DFT results

When Cu2FeSbO6 [No. 1] is calculated with r²SCAN+U, the magnetic moment per atom is 0.00 μB per atom.
We ran r2SCAN on AgSO3F [P21] and found that its first-order pressure coefficient of the electronic gap is -21.0 meV/GPa, its calculated change in band gap per unit volumetric strain is 0.56 eV, its calculated V(∂Eg^dir/∂V) is 0.35 eV and its modulus of hydrostatic compression is 26.9 GPa.
We ran r2SCAN on Sr2PtAlO6 [P-1] and found that its Vzz at the Sr nucleus is -0.71 ×10²¹ V/m², its Sr-site field-gradient asymmetry parameter is 0.62, its magnitude of the Sr quadrupole coupling constant is 5.25 MHz, its maximum strontium nuclear quadrupole resonance (NQR) frequency is 0.848 MHz, its Vzz at the Al nucleus is -0.10 ×10²¹ V/m² and its Al-site field-gradient asymmetry parameter is 0.82.
When Ni9Cu2Zn [No. 123] is calculated with r2SCAN, the shortest Ni–Cu bond length is 2.47 Å, the NN Ni–Ni separation is 2.47 Å and the shortest Ni–Zn bond length is 2.48 Å.
When ScVRu2 [No. 123] is calculated with r2SCAN, the CIE L* is 83, the a* value is -1, the CIELAB yellow-blue coordinate b* is -1 and the CIE 1976 a,b chroma is 2.
When MgTaPt6 [P4/mmm] is calculated with r2SCAN, the ε2 at 0.5 eV excluding the intraband (Drude) term is 14, the ε2 at 0.75 eV excluding the intraband (Drude) term is 24, the ε2 at 1 eV excluding the intraband (Drude) term is 29, the ε2 at 1.25 eV excluding the intraband (Drude) term is 41, the ε2 at 1.5 eV excluding the intraband (Drude) term is 37 and the ε2 at 2 eV excluding the intraband (Drude) term is 28.
When Sr2LaMg9 [No. 166] is calculated with r2SCAN, the real permittivity ε′ at 633 nm is -9.9 and the ε″(633 nm) is 11.
When Sc2ZnN [No. 63] is calculated with r2SCAN (remark: metallic, and in good metals electrons carry most of the heat), the Pugh's ductility index (B/G) is 2.00, the longitudinal speed of sound is 6.39 km s⁻¹, the shear-wave speed cs is 3.50 km s⁻¹, the Debye sound velocity vD is 3.90 km s⁻¹, the Debye temperature θD is 471 K and the lower limit of lattice thermal conductivity is 1.2 W/mK.
We ran r2SCAN on Ca2Pd4Zn5 [No. 69] and found that its number of 4d electrons per palladium atom in filled states is 9.6, its DOS-weighted average of E − EF over occupied Pd 4d states is -3.10 eV, its number of 3d electrons per zinc atom in filled states is 10 and its DOS-weighted average of E − EF over occupied Zn 3d states is -7.46 eV.
When HfZrAuN [No. 63] is calculated with r2SCAN, the ε2 at 0.5 eV excluding the intraband (Drude) term is 40, the ε2 at 0.75 eV excluding the intraband (Drude) term is 38, the ε2 at 1 eV excluding the intraband (Drude) term is 31, the ε2 at 1.25 eV excluding the intraband (Drude) term is 27, the ε2 at 1.5 eV excluding the intraband (Drude) term is 29 and the ε2 at 2 eV excluding the intraband (Drude) term is 21.
When Ca2Ir3As4 [No. 69] is calculated with r2SCAN, the σ_abs/V for a small spherical nanoparticle in water at λ = 400–700 nm is 9.5 μm²/μm³ and the σ_abs/V for a small spherical nanoparticle in water at λ = 700–1350 nm is 3.9 μm²/μm³.
We ran HSE06 on Li4FeHfO6 [No. 5] and found that its largest magnitude of the magnetisation integrated over one Fe-centred atomic sphere is 3.32 μB.